Computed values

Calculations on V_O near the a-Al₂O₃/a-InGaZn₄O₇ interface (with the Fermi level at the a-InGaZn₄O₇ VBM and O₂ molecules as reference state, 5.0 Å into a-InGaZn₄O₇ from interface 2, bonds to 1 gallium, 3 indium and 1 zinc) with r2SCAN (remark: one site in one model; not converged with the cell's size; a lower structure may be missing; not checked against measurements) yield a formation energy of the defect with charge q = +2 of 0.54 eV.
With HSE06//r2SCAN+rVV10, we obtain for initially bare rutile TiO2(110), after adsorbing 1.7 HCl per nm² (1.15 nm² cell) (remark: sensitive to the slab's thickness) a VBM of the upper half of the slab vs. vacuum of -8.67 eV and a lowest unoccupied state in the upper half of the slab, referenced to the vacuum level of -4.99 eV.